| compound | symmetry | system | functional | remark | result |
|---|---|---|---|---|---|
| Ru6Al5P | Immm, no. 71 | neutral Ru vacancy (V_Ru) (next to 7 Al, 1 P and 6 Ru), 24 atoms per supercell, pure elements as reference | PET-OMat-S (machine-learned potential) | - | defect formation energy 1.73 eV |
| Co9Ag7 | P3m1, no. 156 | Ru on the Co site (Ru_Co) (site 2 of 9), dopant: Ru, 3.7% | PBEsol | - | density of states within about 0.4 eV of the Fermi level 0.850 states/eV per atom; spin polarisation near the Fermi level -55.87 %; net spin moment of the cell 43.6 μB; largest spin moment on one atom 1.768 μB |
| ZrSSe | Pm, no. 6 | Ta on the Zr site (Ta_Zr) (next to 4 S and 2 Se), 1 of 8 replaced | r2SCAN+D3(BJ) | - | lattice constant a 6.391 Å; lattice constant b 3.693 Å; lattice constant c 12.05 Å; mean distance from the doped site to its 6 nearest neighbours 2.533 Å; change in volume per atom -2.047 % |
| Fe2Pd6Cu | Fmmm | - | PET-OMat-S (machine-learned potential) | - | lowest optical phonon at the zone centre (negative if imaginary) 105.8 cm⁻¹ |
| Zr5Te4 | I4/m, no. 87 | Mg on the Zr site (Mg_Zr) (7-fold site), 1 of 15 replaced | HSE06 | - | density of states within about 0.4 eV of the Fermi level 0.509 states/eV per atom |
| Ba3SrIn2Ga2O10 | P1 | - | PBEsol | - | calculated band gap 1.58 eV |
| RhSn4(101) surface | P4/nbm, no. 125 | film thickness 8.5 Å | r2SCAN+SOC | doubtful: it includes the strain energy of another functional's geometry | surface energy 0.62 J/m² |
| NbCu2 | P6/mmm | - | r2SCAN | - | density of states within about 0.2 eV of the Fermi level 0.276 states/eV per atom; mean Fermi velocity 5.796 10⁵ m/s |